Simulation summary

(11-20)-oriented AlAg surface (space group P-6m2), 5.9 Å thick layer / EAM (force field) / specific surface energy 1.11 J m⁻²
(100)-oriented thallium gallium diselenide surface (space group I4/mcm), 7.8 Å thick layer / DFT (r2SCAN) (remark: doubtful: it includes the strain energy of another functional's geometry) / specific surface energy 0.17 J m⁻²
Li7Sn2 (space group Cmmm), (110) surface, 11.9 Å film / DFT-PBEsol / specific surface energy 1.09 J m⁻²
(110)-oriented rocksalt lead sulfide surface, 12.5 Å thick layer / DFT-PBE (remark: doubtful: it includes the strain energy of another functional's geometry) / specific surface energy 0.30 J m⁻²
(010)-oriented WHfO4 surface (space group Cmmm), 3.5 Å thick layer / MACE-MPA-0 (machine-learned potential) / specific surface energy 1.38 J m⁻²
(010)-oriented hafnium titanate surface (space group P21/m), 7.3 Å thick layer / MACE-MPA-0 (machine-learned potential) / specific surface energy 0.51 J m⁻²
(11-20)-oriented Al2Ga3Sb5 surface (space group R3m), 6.6 Å thick layer / DFT (LDA) (remark: doubtful: it includes the strain energy of another functional's geometry) / specific surface energy 0.69 J m⁻²
RbPbI3 (space group Pnma), (010) surface, 4.7 Å film / DFT-PBEsol / specific surface energy 0.13 J m⁻²